First-principles data

We ran PBEsol ΔSCF on HSE06 geometries on a Si atom (bonded to 3 O at 1.61 to 1.64 Å and 1 Si at 2.40 Å; 1.2 Å from the defect's centre; 3.3 Å into the amorphous SiO2 from the interface) at an O vacancy (charge 0; 2.7 Å into the amorphous SiO2 from the interface) in a stack of SiO2 on Si(001) (model 3) (remark: atoms' shifts narrowly missed their lab check; one small model of the interface; the frozen core made Si's shifts 12% too large in test molecules) and found that its defect-induced shift in the Si 2p binding energy of the same atom is -0.69 eV, its initial-state part of the defect-induced Si 2p BE shift (same atom, with vs. without the defect) is -0.13 eV and its core-hole screening contribution to the Si 2p shift with respect to the same atom in the absence of the defect is -0.56 eV.